rhombohedral InScTe3 (R3m, no. 160) | MPB, on r2SCAN with the gap of HSE06 | smallest centre-to-centre separation of a waveguide pair at λ = 1550 nm: 1150 nm